First-principles data

| formula | symmetry | system | theory | atomic volume [Å³/atom] |
|---|---|---|---|---|
| orthorhombic ordered Sn0.6Ge0.4 | Imm2, orthorhombic | -0.5% axial strain in the [001] direction | PBEsol | 29.6 |